Computed values

In-Ga-Zn oxide (amorphous, 3:1:1 metal atomic ratio), O atom (bonded to 2 In and 1 Zn; 2.31 Å from the defect) at an O vacancy holding one H (charge +1; as H on metal; the missing O was bonded to 2 In and 2 Zn; nearest metals Zn at 1.5 Å, In at 2.2 Å, In at 2.3 Å, Zn at 2.3 Å and Zn at 3.4 Å) by DFT (r2SCAN) (remark: such values missed their lab check; a learned potential made the glass) → ¹⁷O NMR quadrupolar coupling parameter C_Q 5.09 MHz, quadrupole asymmetry parameter η 0.36
zircon-type hafnium(IV) silicate, Y–B defect pair (YHf–BSi), charge -1, spin 1/2, about Cs symmetry, nucleus: Hf with 8 O at 2.10 to 2.26 Å, 4.19 Å from the atom with the most spin by r2SCAN on HSE06 geometries → spin density integrated over the atom's Voronoi cell 0.008 electrons
the reaction Al(CH3)3* → Al(CH3)2* + CH3* on Al-terminated Al3Ta(110) precovered with 7.2 Br per nm², 1.4 nm² cell by r2SCAN+rVV10//rev-vdW-DF2 (remark: the same calculation in rev-vdW-DF2 missed its lab check on clean surfaces' barriers; the surface itself rearranges; the layer rearranges into a lower form than its reference; the layer has a lower arrangement that the search missed; counts from the reactant's rearranged layer; may include a further rebuilding of the surface) → E$_{a}$ from the adsorbed reactant 0.56 eV
AlI$_{3}$ on Al/Ni-terminated NiAl(110) in the presence of preadsorbed PF$_{3}$ (3.2 × 10¹⁴ cm⁻²), 0.94 nm² cell by rev-vdW-DF2 (remark: it may split as it lands) → net charge of the adsorbed species by Bader analysis 0.19 e, ΔΦ$_{ads}$ -0.01 eV, highest unscaled harmonic adsorbate frequency ω$_{max}$ 378 cm⁻¹
ZrSiO4 (I41/amd), N on O's site next to P on Si's site, charge -2, Cs symmetry, local vibrational mode: the highest of 3, mainly a stretch of P-N by DFT (r2SCAN) (remark: may lie within the host's longitudinal optical band) → mode kinetic energy fraction on the defect N 0.56, mode kinetic energy fraction on the defect P 0.23, normalized kinetic energy distribution (KED) weight in the mode for a neighboring O atom 2.48 Å away from the defect's N 0.03, vibration angle of the defect's N atom with respect to the c-axis 4 deg
clean GaP(110), reaction H2O(g) → OH* + H* (dissociative adsorption; OH goes to the Ga atom and H to the P atom) at two bonded surface atoms (bare Ga and bare P), 1.25 nm² cell by r2SCAN+rVV10 → length of the newly formed O–Ga bond in the product 1.81 Å, length of the newly formed H–P bond in the product 1.42 Å
Si$_{3}$N$_{4}$ on the polar planes of Al$_{0.25}$Ga$_{0.75}$N, Ga atom (bonded to 1 H at 1.90 Å and 4 N at 1.93 to 2.02 Å; bonded to the added H; 3.3 Å into the Al0.25Ga0.75N from the interface at the metal face (0001) of Al0.25Ga0.75N) at interstitial H (charge -1; 2.6 Å into the Al0.25Ga0.75N from the interface at the metal face (0001) of Al0.25Ga0.75N) in a stack by hybrid DFT (HSE06) (remark: one small model of the interface) → q_Ga (IAO, ground state) 0.84 e
the gas-phase ligand exchange RuHCl(CO)3 + SiH4 → RuH2(CO)3 + SiH3Cl by r2SCAN-D4//ωB97X-D3(BJ) (remark: not checked against measurements) → ΔH$_{r}$(T = 298 K) 5.5 kJ/mol
gallium vacancy near the interface of HfO$_{2}$ with the (0001) surface of GaN, 3.5 Å into the GaN from interface 1, the Ga face, (0001), of GaN against HfO2, at a site bonded to 4 N by hybrid DFT (HSE06) (remark: one site in one model; a metastable level; includes a wider rearrangement of the stack; a broken-symmetry spin state; this method missed its lab check) → +1/0 CTL relative to the GaN VBM 1.83 eV, distance below the GaN CBM of the Fermi level at which charge states +1 and 0 have equal formation energy 1.38 eV, (+1/0) charge transition level above the a-HfO$_{2}$ VBM 2.91 eV, trap depth below the conduction band of amorphous HfO$_{2}$, +1/0 transition 2.64 eV
amorphous indium-gallium oxide (1:5 In:Ga), O atom (neighbours Ga at 1.81 Å (which has 4 O), Ga at 1.84 Å (4 O), Ga at 2.06 Å (6 O)), defect-free, quenched sample 3, 1 eV broadening, energy scale calibrated to ZnO's measured peak by LAK with a full core hole on r2SCAN geometries (remark: not checked against measurements; a learned potential made the glass) → maximum cross-section σ$_{max}$ of the 1st of 2 O K-edge absorption peaks 1.20 Mb, oxygen K-edge photoabsorption cross section at peak 2 of 2 0.78 Mb
zinc blende boron monophosphide, Ta interstitial ($\mathrm{Ta_{i}}$), charge +1, no free-carrier scattering, 1e20 defects/cm³ by PBEsol (partly with r2SCAN force constants) + T-matrix and Boltzmann transport (remark: the same calculation in r2SCAN missed its lab check on dopants that give free carriers; from a small supercell, whose images affect the defect strongly) → average phonon-defect relaxation rate 1/τ at 1.5 THz, force-constant change only 1.0 ns⁻¹, average phonon-defect relaxation rate 1/τ at 2 THz, force-constant change only 3.8 ns⁻¹, average phonon-defect relaxation rate 1/τ at 3 THz, force-constant change only 33 ns⁻¹, average phonon-defect relaxation rate 1/τ at 4 THz, force-constant change only 150 ns⁻¹, average phonon-defect relaxation rate 1/τ at 6 THz, force-constant change only 180 ns⁻¹, average phonon-defect relaxation rate 1/τ at 8 THz, force-constant change only 200 ns⁻¹
amorphous indium-zinc oxide (5:1 In:Zn), In atom (bonded to 5 O; 2.89 Å from the defect) at interstitial H (charge -1; as H on metal; nearest metals In at 1.9 Å, In at 2.0 Å, Zn at 2.7 Å, In at 2.9 Å and In at 3.5 Å) by DFT (r2SCAN) (remark: not checked against measurements; a learned potential made the glass; usually not the lowest form at this charge; includes a lasting rearrangement of the glass; without the cell's charged background, about 0.2 eV higher per unit of positive charge; with the core hole its sign may differ) → In 1s binding energy shift in the initial-state approximation, relative to the In mean in the pristine film -0.12 eV, In 1s BE shift (initial state only, same atom, defective minus pristine) 0.07 eV
transition structure for formation of GaH(CH$_{3}$)$_{2}$ and GeH$_{3}$CH$_{3}$ via gas-phase ligand exchange of Ga(CH$_{3}$)$_{3}$ with GeH$_{4}$, singlet path by ωB97X-D3(BJ) → Ge-C distance (forming bond) 2.36 Å, Mayer bond index for the forming Ge-C bond 0.50
cubic tungsten mononitride (WN) (#221), C diffusing interstitially, on the way C takes a site of N and pushes that atom out, at the highest saddle for diffusion in three dimensions, C next to 1 N by DFT (r2SCAN) → lower C vibrational frequency ħω normal to the jump path in a rigid host lattice 89 meV, upper local-mode energy ħω_⊥ of carbon transverse to the path (frozen host) 142 meV
reaction of gaseous MoF$_{6}$ with 21/2 equivalents of gaseous SiH$_{2}$Cl$_{2}$ to give solid MoSi$_{2}$, 3/2 SiF$_{4}$(g), 7 SiHCl$_{3}$(g) and 7 H$_{2}$(g) by optB88-vdW//rev-vdW-DF2 (remark: this method missed its lab check, putting depositions too far uphill) → reaction energy from total electronic energies -7.73 eV, ΔG at 200 °C with each gas at 1 bar -9.42 eV, ΔG at 300 °C with each gas at 1 bar -9.72 eV, ΔG at 400 °C with each gas at 1 bar -10.03 eV
In-Ga-Zn oxide (amorphous, 3:2:1 metal atomic ratio), In atom (bonded to 6 O; 3.20 Å from the defect) at an O vacancy holding two H (charge +2; as one H on metal and a hydroxyl; the missing O was bonded to 2 In and 2 Ga; nearest metals Ga at 1.7 Å, In at 2.3 Å, In at 2.4 Å, Ga at 2.6 Å and In at 3.5 Å) by DFT (r2SCAN) (remark: such values missed their lab check, which had only other elements; a learned potential made the glass) → quadrupole coupling constant C_Q of ¹¹⁵In 220 MHz, quadrupole asymmetry parameter η 0.85
m-hafnium(IV) oxide, Y–C defect pair (YHf–CO), charge 0, spin 1/2, on the O site with 3 Hf at a mean 2.08 Å, about C1 symmetry, nucleus: Hf with 7 O at 2.05 to 2.22 Å, 3.09 Å from the atom with the most spin by hybrid DFT (HSE06) → spin density integrated over the atom's Voronoi cell 0.007 electrons, atomic d spin population ρ$_{d}$ (PAW sphere) 0.005 electrons
non-crystalline HfOF$_{2}$, reaction HfBr4* → Hf vacancy + HfBr4(g) at a top Hf atom (originally bonded to 6 F), 1.39 nm² cell by RPBE//r2SCAN+rVV10 (remark: not checked against measurements; a state may be metastable; one site of one small amorphous model) → etch product desorption energy -1.23 eV
Al(CH$_{3}$)F on Al/Rh-terminated RhAl(110) in the presence of preadsorbed Al(CH$_{3}$) (6.9 × 10¹⁴ cm⁻²), 1.01 nm² cell by optB88-vdW//rev-vdW-DF2 (remark: the same calculation in rev-vdW-DF2 missed its lab check on clean surfaces; the layer rearranges into a higher form than its reference, and a lower one may exist; an adsorbed state may be short-lived) → formation energy referenced to solid Al and gas-phase CH$_{4}$, HF and H$_{2}$ -1.14 eV, coverage-induced change in adsorption energy from the clean surface (positive if weaker) 1.55 eV
rutile TiO2 (P42/mnm), Ni on Ti's site, charge -2, spin 1, about D2h symmetry, nucleus: Ti with 6 O at 1.87 to 2.00 Å, 3.54 Å from the atom with the most spin, mean of 4 alike by r2SCAN on HSE06 geometries → spin density integrated over the atom's Voronoi cell 0.012 electrons
NO adsorbed on fluorinated rutile SnO2(110), with 4.7 terminal F and 4.7 bridging F per nm², coverage 0.78 per nm², intact by RPBE-D3//r2SCAN+rVV10 (remark: not checked against measurements; the gap nearly closes, so it's sensitive to the cell and method; depends on the slab's thickness) → adsorption energy E$_{ads}$ (negative = exothermic) -0.80 eV
amorphous gallium-zinc oxide (1:1 Ga:Zn), Ga atom (neighbours O at 1.84, 1.85, 1.89 and 1.94 Å; nearest metal Zn at 3.00 Å; 4.5 Å from the defect) at an O vacancy holding one H (charge 0; as H on metal; the missing O was bonded to 1 Ga and 3 Zn; nearest metals Zn at 1.9 Å, Zn at 2.1 Å, Ga at 2.1 Å, Zn at 3.0 Å and Ga at 3.3 Å) by DFT (r2SCAN) (remark: not checked against measurements; a learned potential made the glass; the structure isn't a minimum in HSE06; it may ionize in a larger cell; this method's Ga and In couplings were 30 to 70% too small in two measured radicals; the isotropic part lacks core polarization; this form is never the stable one in HSE06) → isotropic ⁶⁹Ga hyperfine interaction A$_{iso}$ 164 MHz, principal value of A(⁶⁹Ga) with the smallest magnitude 163 MHz, ⁶⁹Ga hyperfine tensor eigenvalue of second-largest magnitude 163 MHz, largest-magnitude principal value of the ⁶⁹Ga hyperfine tensor 165 MHz
shorted capacitor of tetragonal (P42/nmc) ZrO2 (100) between RuAl(110) electrodes, 8 cation planes thick, clamped to the polar phase's lattice, pseudocubic indices, fourfold axis in the plane along the polar phase's long axis, CsCl-type RuAl strained to fit the film, abrupt single-domain model, at the wider of its two interfaces by r2SCAN+rVV10 (remark: not checked against measurements) → areal density of contacts between oxygen in the film and aluminum in the electrode 7.5 per nm², smallest interatomic separation between film-side O and electrode-side Al 1.81 Å, mean contact distance d(O_film–Al_electrode) 1.82 Å, areal density of contacts between oxygen in the film and ruthenium in the electrode 10.0 per nm², smallest interatomic separation between film-side O and electrode-side Ru 2.21 Å, mean contact distance d(O_film–Ru_electrode) 2.29 Å
F-terminated amorphous Al$_{2}$O$_{3}$ (7.2 F nm⁻²), F atom (bonded to C; F-C 1.30 Å; one of 4 alike) of intact adsorbed hexafluorobutadiene, coverage 0.90 per nm² by r2SCAN on r2SCAN+rVV10 geometries (remark: one small patch, and a learned potential made the glass; the surface is metastable, as it has a lower form) → net Bader charge of the fluorine atom in the ground state -0.65 e, net Bader charge of the core-ionized fluorine atom, core-hole charge included 0.07 e, screening electrons gained by the adsorbate with the core hole (Bader count, which overstates charge transfer) 0.05, initial-state ΔBE(F 1s) range across like atoms (max − min) 0.40 eV